DFT results

[r²SCAN] Cr2IrB2 (Pnnm), (100) surface, ending in Cr over IrB2: work function = 4.82 eV
[r²SCAN] Ir0.746Pt0.254 (Fm-3m), random alloy: mean nearest neighbour distances (Ir–Ir) = 2.72 Å, mean nearest neighbour distances (Ir–Pt) = 2.75 Å, mean nearest neighbour distances (Pt–Pt) = 2.76 Å
[r²SCAN] hexagonal La2O3, yttrium dopant on a lanthanum site complexed with an oxygen vacancy: binding energy (positive if they attract) (Y_La(0) + v_O(+2) → Y_La–v_O(+2)) = 0.35 eV, binding energy (positive if they attract) (Y_La(0) + v_O(+1) → Y_La–v_O(+1)) = 0.16 eV, binding energy (positive if they attract) (Y_La(0) + v_O(0) → Y_La–v_O(0)) = 0.12 eV, binding energy (positive if they attract) (Y_La(0) + v_O(-2) → Y_La–v_O(-2)) = -0.15 eV
[CCSD(T) embedded in RPA+] GaN, Si migration by the vacancy mechanism, wurtzite, on Ga's site, paired with a vacancy of Ga, charge -2 (remark: this method missed its lab check): migration barrier (within the (0 0 1) plane) = 3.45 eV
[r2SCAN with HSE06 band edges] monoclinic ZrO2, ruthenium dopant on a zirconium site, optimal growth conditions for forming the defect (remark: further charges may be stable): formation energy with Fermi level at valence band top (charge -4) = 18.07 eV
[r²SCAN] rutile TaO2 (P42/mnm), (110) surface, ending in O over Ta2O2: surface energy = 1.27 J/m²
[r²SCAN] Ba2YAlO5 (P21/c), (001) surface, ending in O over O and Ba, from the bulk band edges: ionization potential = 5.53 eV
[r2SCAN with HSE06 band edges] Cu2GaAlSe4 (copper gallium aluminum selenide) (I-42m), magnesium dopant on an aluminum site, optimal growth conditions for forming the defect (remark: further charges may be stable): formation energy with Fermi level at valence band top (charge -1) = 0.75 eV
[r2SCAN with HSE06 band edges] GaAl3N4 (gallium aluminum nitride) (Cm), oxygen dopant on a nitrogen site, position 2a, x/a = 0.44, y/b = 0, z/c = 0.76: unpaired electrons (charge +1) = 0.00, unpaired electrons (charge 0) = 1, unpaired electrons (charge -1) = 0.00
[r2SCAN+rVV10] HgCdS2 (Pna21), neutral Hg vacancy, Hg-rich: defect formation energy = 2.72 eV
[r²SCAN] EuZn2Ge2 (europium zinc germanide) (P4/nmm), isolated Ni solute atom (remark: it replaces Zn; with a chemical potential of -0.2 eV for the replaced atom): heat of solution from its element = -0.81 eV
[r2SCAN with HSE06 band edges] ZnAl10O16 (zinc aluminum oxide) (R3m), nickel dopant on a zinc site, optimal growth conditions for forming the defect (remark: further charges may be stable): formation energy with Fermi level in mid gap = 0.45 eV